DFT results

[r2SCAN+rVV10] Cu2SO4 [Fddd]: RMS atomic displacement (Cu, a axis, 298 K) = 0.152 Å, rms vibrational amplitude of Cu in the b direction at 298 K = 0.087 Å, r.m.s. amplitude of thermal vibration of Cu along the c-axis at T = 298 K = 0.148 Å, RMS atomic displacement (S, a axis, 298 K) = 0.103 Å, rms vibrational amplitude of S in the b direction at 298 K = 0.068 Å, r.m.s. amplitude of thermal vibration of S along the c-axis at T = 298 K = 0.105 Å
[r²SCAN] monoclinic Cu2GeSe3 (copper germanium selenide) [Cc]: RMS atomic displacement (Cu, a axis, 298 K) = 0.130 Å, rms vibrational amplitude of Cu in the b direction at 298 K = 0.128 Å, r.m.s. amplitude of thermal vibration of Cu along the c-axis at T = 298 K = 0.132 Å, RMS atomic displacement (Ge, a axis, 298 K) = 0.095 Å, rms vibrational amplitude of Ge in the b direction at 298 K = 0.097 Å, r.m.s. amplitude of thermal vibration of Ge along the c-axis at T = 298 K = 0.100 Å
[r2SCAN+U] rhombohedral SnIn2MnO6 [R3]: r.m.s. amplitude of thermal vibration of Mn along the c-axis at T = 298 K = 0.085 Å, √⟨u_⊥c²⟩ of Mn at 298 K = 0.074 Å, r.m.s. amplitude of thermal vibration of In along the c-axis at T = 298 K = 0.070 Å, √⟨u_⊥c²⟩ of In at 298 K = 0.063 Å, r.m.s. amplitude of thermal vibration of Sn along the c-axis at T = 298 K = 0.064 Å, √⟨u_⊥c²⟩ of Sn at 298 K = 0.058 Å
[r2SCAN+rVV10] orthorhombic ZnCd2Se2S [Cmc21]: RMS atomic displacement (Se, a axis, 298 K) = 0.111 Å, rms vibrational amplitude of Se in the b direction at 298 K = 0.118 Å, r.m.s. amplitude of thermal vibration of Se along the c-axis at T = 298 K = 0.124 Å, RMS atomic displacement (S, a axis, 298 K) = 0.117 Å, rms vibrational amplitude of S in the b direction at 298 K = 0.108 Å, r.m.s. amplitude of thermal vibration of S along the c-axis at T = 298 K = 0.107 Å